Crystal & Symmetry & Case & Method & Energy relative to the R3m order with 43% unlike pairs [meV/atom] \\
\hline
Hg3Zn4Te7 & R3m & R3m order with 29% unlike pairs & DFT-PBEsol & 0.224 \\
Al$_{2}$Ga$_{2}$BP$_{5}$ & R3m & R3m configuration, 29% heteroatomic pairs & DFT (r2SCAN) & 1.869 \\